Computed values

With r2SCAN meta-GGA, we obtain for TaVSb4 [No. 8] a bulk modulus −V(∂P/∂V) of 89.8 GPa.

Calculations on RbNa2Cu3As2 [R-3m] with r2SCAN shifted to the HSE06 gap yield a calculated absorption onset relative to the band gap of 0.01 eV, an absorption threshold for vertical transitions at α = 10 μm⁻¹ of 1.91 eV, an α at 589 nm (direct transitions only) of 18 per μm and a η_max of an ideal 0.5 μm thick solar cell (direct transitions only) of 32.6 %.

With r2SCAN meta-GGA, we obtain for CaLaRh4Ge4 [P4/mmm] a La 5d orbital occupancy per atom of 2.1, a normalized first moment of the occupied La 5d projected density of states about EF of -2.97 eV, a La 4f orbital occupancy per atom of 0.2, a normalized first moment of the occupied La 4f projected density of states about EF of -2.22 eV, a Rh 4d orbital occupancy per atom of 8.4 and a normalized first moment of the occupied Rh 4d projected density of states about EF of -3.06 eV.

With r2SCAN meta-GGA, we obtain for NbV2B6 [No. 191] an ωp of 6.03 eV, a r.m.s. Fermi speed of 5.41 ×10⁵ m/s, a λ × ρ0 of 7.75 ×10⁻¹⁶ Ω m², a plasma frequency along the direction where it is lowest of 5.54 eV, a ħω_p (max) of 6.89 eV and a product of resistivity and electron mean free path along the most favourable axis of 6.22 ×10⁻¹⁶ Ω m².

Calculations on Co2TiGa [Fm-3m] with r2SCAN meta-GGA yield an avg. Bader charge (Co) of -0.65 e, an avg. Bader charge (Ti) of 1.36 e and an avg. Bader charge (Ga) of -0.05 e.

Calculations on Rb2AgU2S6 [No. 12] with r2SCAN+rVV10 yield an electron mass parallel to the b-axis of 3.3 m_e and an electron effective mass along a of 5.4 m_e.

With r2SCAN+rVV10, we obtain for CuTeSCl [P21/c] a ⟨V_Bader⟩(Cu) of 14.4 Å3, a ⟨V_Bader⟩(Te) of 28.8 Å3, a ⟨V_Bader⟩(S) of 26.0 Å3 and a ⟨V_Bader⟩(Cl) of 26.5 Å3.

Calculations on MgZr2TiN [No. 123] with r2SCAN meta-GGA yield a rigidity modulus of 77.7 GPa, a Young's modulus E of 195 GPa, a lateral contraction ratio ν of 0.26, a volumetric mass density of 5.19 g cm⁻³, a bulk modulus −V(∂P/∂V) of 135 GPa and an A^U of 0.12.